DFT results

elemental silicon-I, complex formed by a substitutional C impurity and a substitutional Te impurity, charge +1, spin 1/2, about C3v symmetry, nucleus: Si with 4 Si at 2.35 to 2.36 Å, 8.29 Å from the atom with the most spin, mean of 3 alike
functional: PBEsol on HSE06 geometries
remark: sensitive to the k-mesh; the isotropic part lacks core polarization
isotropic ²⁹Si hyperfine coupling a: -4.05 MHz
axial ²⁹Si hyperfine coupling b (A∥ = a + 2b): 0.25 MHz

4H-carborundum, complex formed by P at the C position and Ti at the Si position, 4H polytype, charge 0, spin 1/2, on the quasi-cubic site of C and the quasi-cubic site of Si, about Cs symmetry, nucleus: Si with 3 C at 1.86 to 1.87 Å and 1 P at 2.15 Å, 3.76 Å from the atom with the most spin, mean of 2 alike
functional: r2SCAN on HSE06 geometries
remark: not fully relaxed; the isotropic part lacks core polarization
isotropic ²⁹Si hyperfine coupling a: -25.1 MHz
axial ²⁹Si hyperfine coupling b (A∥ = a + 2b): -1.62 MHz